Computed values

PET-OMat-S (machine-learned potential) gives rhombohedral SrNiCu2 (R3m) a C44 of 12.96 GPa, a Poisson's ratio (Voigt–Reuss–Hill average) of 0.308, a polycrystalline longitudinal sound velocity of 4.032 km s⁻¹, a vt (polycrystal) of 2.125 km s⁻¹ and an elastic Debye temperature θD of 263.0 K.

PBEsol gives trigonal AuPAs (P3m1) a bulk modulus B of 116 GPa.

HSE06 predicts that tetragonal ZrNbSi2Sb2 (P4mm) has a ΔHf of -0.61 eV/atom.

r²SCAN predicts that TlLiCd3O4 (Cm) has a ΔHf of -1.20 eV/atom.